First-principles data

* ScAl3 (I4/mmm): r²SCAN unscreened Drude plasma frequency ħω_p 4.96 eV, lowest unscreened intraband plasma energy over electric-field directions 4.72 eV, lowest plasmon frequency 15.51 eV, solar-weighted absorptance of an optically thick sample 39 %, light transmittance τv of a 10 nm layer 15 %, energy width ΔE of the hyperbolic window 0.00 eV
* Pd6GaSb (P4/mmm): r²SCAN unscreened Drude plasma frequency ħω_p 2.10 eV, lowest unscreened intraband plasma energy over electric-field directions 2.02 eV, localised surface plasmon Q factor (−ε1/ε2) for 633 nm light 0.13, solar-weighted absorptance of an optically thick sample 36 %, light transmittance τv of a 10 nm layer 13 %, energy width ΔE of the hyperbolic window 0.00 eV
* Zr2BCl2 (R-3m): r2SCAN+rVV10 unscreened Drude plasma frequency ħω_p 3.83 eV, lowest unscreened intraband plasma energy over electric-field directions 0.40 eV, lowest plasmon frequency 6.19 eV, interband absorption onset energy 1.12 eV, solar-weighted absorptance of an optically thick sample 62 %, light transmittance τv of a 10 nm layer 70 %
* BaSrPt (P3m1): r2SCAN+rVV10 unscreened Drude plasma frequency ħω_p 2.43 eV, lowest plasmon frequency 6.26 eV, localised surface plasmon Q factor (−ε1/ε2) for 633 nm light 0.47, solar-weighted absorptance of an optically thick sample 53 %, light transmittance τv of a 10 nm layer 60 %, energy width ΔE of the hyperbolic window 0.00 eV
* Ca6ZnGa5 (Cmmm): r²SCAN unscreened Drude plasma frequency ħω_p 5.60 eV, lowest unscreened intraband plasma energy over electric-field directions 4.94 eV, lowest plasmon frequency 11.43 eV, localised surface plasmon Q factor (−ε1/ε2) for 633 nm light 0.84, solar-weighted absorptance of an optically thick sample 31 %, light transmittance τv of a 10 nm layer 39 %
* BaSrZnGa (R3m): r2SCAN+rVV10 unscreened Drude plasma frequency ħω_p 2.21 eV, lowest unscreened intraband plasma energy over electric-field directions 1.55 eV, lowest plasmon frequency 9.07 eV, localised surface plasmon Q factor (−ε1/ε2) for 633 nm light 0.53, solar-weighted absorptance of an optically thick sample 44 %, light transmittance τv of a 10 nm layer 45 %
* Y3Ag2Ga (P4/mmm): r²SCAN unscreened Drude plasma frequency ħω_p 3.62 eV, lowest unscreened intraband plasma energy over electric-field directions 3.12 eV, lowest plasmon frequency 11.88 eV, localised surface plasmon Q factor (−ε1/ε2) for 633 nm light 0.31, solar-weighted absorptance of an optically thick sample 43 %, light transmittance τv of a 10 nm layer 34 %
* Ta4AuSiC2 (P-6m2): r²SCAN unscreened Drude plasma frequency ħω_p 3.68 eV, lowest unscreened intraband plasma energy over electric-field directions 2.87 eV, lowest plasmon frequency 20.13 eV, localised surface plasmon Q factor (−ε1/ε2) for 633 nm light 0.02, solar-weighted absorptance of an optically thick sample 43 %, light transmittance τv of a 10 nm layer 23 %
* YAg2Al2 (I4/mmm): r²SCAN unscreened Drude plasma frequency ħω_p 6.22 eV, lowest unscreened intraband plasma energy over electric-field directions 5.48 eV, lowest plasmon frequency 12.33 eV, localised surface plasmon Q factor (−ε1/ε2) for 633 nm light 0.36, solar-weighted absorptance of an optically thick sample 36 %, light transmittance τv of a 10 nm layer 34 %
* Pd7ZnP2Te2 (I4/mmm): r²SCAN unscreened Drude plasma frequency ħω_p 4.56 eV, lowest unscreened intraband plasma energy over electric-field directions 2.75 eV, lowest plasmon frequency 16.25 eV, localised surface plasmon Q factor (−ε1/ε2) for 633 nm light 0.54, solar-weighted absorptance of an optically thick sample 32 %, light transmittance τv of a 10 nm layer 22 %
* CrFe4Pt (F-43m): r²SCAN unscreened Drude plasma frequency ħω_p 3.96 eV, localised surface plasmon Q factor (−ε1/ε2) for 633 nm light 0.09, solar-weighted absorptance of an optically thick sample 39 %, light transmittance τv of a 10 nm layer 20 %, mean ε2 over 800–2500 nm (interband only, no Drude term) 47
* Sc3Pt4Zn (P4/mmm): r²SCAN unscreened Drude plasma frequency ħω_p 5.62 eV, lowest unscreened intraband plasma energy over electric-field directions 2.80 eV, lowest plasmon frequency 12.31 eV, localised surface plasmon Q factor (−ε1/ε2) for 633 nm light 0.14, solar-weighted absorptance of an optically thick sample 41 %, light transmittance τv of a 10 nm layer 36 %